* aqueous [Fe(H2O)6]²⁺, octahedral, quintet: B3LYP-D4/C-PCM with no outer waters shortest Fe–O(aqua) bond length 2.141 angstrom, longest Fe–water bond distance 2.157 angstrom